Calculated properties

Compound  Symmetry  Case  Theory  Remark  Result
amorphous ternary oxide containing indium and gallium in a mole ratio of 3 to 1  -  Ga atom (neighbours O at 1.83, 1.83, 1.84 and 1.87 Å; nearest metal Ga at 3.14 Å), defect-free, quenched sample 6  r2SCAN ΔSCF  not checked against measurements; a learned potential made the glass  core-level Ga 2p binding-energy shift (relative to its element's mean in the defect-free film) -0.10 eV
amorphous In-Ga-Zn oxide (In:Ga:Zn = 1:4:1)  -  nearest metal to an H on metal at interstitial H (charge -1)  LAK ΔSCF on r2SCAN geometries  not checked against measurements; a learned potential made the glass; without the cell's charged background, about 0.2 eV higher per unit of positive charge; some sites include a lasting rearrangement of the glass; most sites probably have a lower form  core-level Ga 2p binding-energy shift (relative to its element's mean in the defect-free film, mean over 21 sites where that is Ga) -0.34 eV; core-level Ga 2p binding-energy shift (relative to its element's mean in the defect-free film, lowest of 21 sites where that is Ga) -0.95 eV; core-level Ga 2p binding-energy shift (relative to its element's mean in the defect-free film, highest of 21 sites where that is Ga) 0.19 eV; core-level Ga 2p binding-energy shift (relative to its element's mean in the defect-free film, mean over the 7 sites where it's bonded to 3 O and 1 H) -0.26 eV; core-level Ga 2p binding-energy shift (relative to its element's mean in the defect-free film, mean over the 10 sites where it's bonded to 4 O and 1 H) -0.36 eV; core-level Ga 2p binding-energy shift (relative to its element's mean in the defect-free film, mean over the 4 sites where it's bonded to 5 O and 1 H) -0.40 eV
amorphous Ga-Zn oxide (Ga:Zn = 5:1)  -  Ga atom (with a share of the trapped electrons; neighbours O at 1.86, 1.89 and 1.90 Å; nearest metal Ga at 2.35 Å; 1.77 Å from the defect) at an O vacancy holding one H (charge -1; as H on metal; the missing O was bonded to 3 Ga; nearest metals Ga at 1.8 Å, Ga at 1.8 Å, Ga at 1.9 Å, Zn at 3.6 Å and Ga at 3.6 Å)  LAK ΔSCF on r2SCAN geometries  not checked against measurements; a learned potential made the glass; metals trap two of the electrons; without the cell's charged background, about 0.2 eV higher per unit of positive charge  core-level Ga 2p binding-energy shift (relative to its element's mean in the defect-free film) -0.98 eV
a-InGaZnO₄  -  Ga atom (with a share of the trapped electrons; neighbours O at 1.94, 1.95 and 1.97 Å; nearest metal Zn at 2.44 Å; 1.47 Å from the defect) at an O vacancy with one H 3.4 Å away (charge -1; as H on metal; the missing O was bonded to 3 In and 1 Ga; the metals nearest to the vacant site are Ga at 1.5 Å, Zn at 1.9 Å, Ga at 2.2 Å, Zn at 3.2 Å and Ga at 3.3 Å)  LAK ΔSCF on r2SCAN geometries  not checked against measurements; a learned potential made the glass; metals trap two of the electrons, and in HSE06 such forms are almost never as stable as charge +1; without the cell's charged background, about 0.2 eV higher per unit of positive charge  core-level Ga 2p binding-energy shift (relative to its element's mean in the defect-free film) -0.26 eV
amorphous In-Ga oxide (In:Ga = 1:2)  -  Ga atom (neighbours O at 1.79, 1.87, 1.99 and 2.24 Å; H at 1.63 Å; nearest metal Ga at 2.80 Å; 1.63 Å from the defect) at an O vacancy holding one H (charge +1; as H on metal; the missing O was bonded to 3 Ga; nearest metals Ga at 1.7 Å, Ga at 1.9 Å, Ga at 2.2 Å, In at 3.2 Å and Ga at 3.7 Å)  LAK ΔSCF on r2SCAN geometries  not checked against measurements; a learned potential made the glass; includes a lasting rearrangement of the glass; without the cell's charged background, about 0.2 eV higher per unit of positive charge  core-level Ga 2p binding-energy shift (relative to its element's mean in the defect-free film) 0.16 eV
amorphous Ga-Zn oxide (Ga:Zn = 1:1)  -  Ga atom (with a share of the trapped electrons; neighbours O at 1.87, 1.91 and 1.93 Å; nearest metal Ga at 2.49 Å; 2.54 Å from the defect) at interstitial H (charge -1; as a hydroxyl; nearest metals Ga at 2.5 Å, Zn at 2.6 Å, Zn at 2.8 Å, Zn at 2.8 Å and Ga at 3.1 Å)  r2SCAN ΔSCF  not checked against measurements; a learned potential made the glass; metals trap two of the electrons; includes a lasting rearrangement of the glass; without the cell's charged background, about 0.2 eV higher per unit of positive charge  core-level Ga 2p binding-energy shift (relative to its element's mean in the defect-free film) -0.48 eV
wurtzite AlN  P6₃mc  S–Ga complex (SN–GaAl), charge -1, atom: Ga with 3 N at 2.06 to 2.08 Å, 1 S at 2.44 Å and 2 Al at 2.44 to 2.45 Å, part of the defect  PBEsol ΔSCF on r2SCAN geometries  such values missed their lab check, which had only other elements  core-level Ga 2p binding-energy shift (relative to Ga on Al's site at charge 0) -1.63 eV
amorphous Ga-Zn oxide (Ga:Zn = 2:1)  -  Ga atom (neighbours O at 1.84, 1.85 and 1.88 Å; H at 1.54 Å; nearest metal Zn at 3.11 Å; 1.54 Å from the defect) at interstitial H (charge -1; as H on metal; nearest metals Ga at 1.5 Å, Ga at 2.6 Å, Ga at 2.8 Å, Ga at 3.1 Å and Zn at 3.1 Å)  LAK ΔSCF on r2SCAN geometries  not checked against measurements; a learned potential made the glass; usually not the lowest form at this charge; includes a lasting rearrangement of the glass; without the cell's charged background, about 0.2 eV higher per unit of positive charge  core-level Ga 2p binding-energy shift (relative to its element's mean in the defect-free film) -0.37 eV